Computed values

According to DFT-PBEsol, N1 Ti1 W1 [Imma] (remark: without LO-TO splitting) has a highest phonon wavenumber at q = 0 (without LO–TO splitting) of 648 1/cm.

According to SevenNet-l3i5 (machine-learned potential), Ag1 B1 Mg1 Rh2 [P4/mmm] (remark: without LO-TO splitting) has a highest phonon wavenumber at q = 0 (without LO–TO splitting) of 634 1/cm.

At the DFT-r2SCAN level, Gd3RhZn2 [P4/mmm] (remark: without LO-TO splitting) shows a highest phonon wavenumber at q = 0 (without LO–TO splitting) of 136 1/cm.

At the DFT (LDA) level, antiperovskite Sc3InN [Pm-3m] (remark: without LO-TO splitting) shows a highest phonon wavenumber at q = 0 (without LO–TO splitting) of 512 1/cm.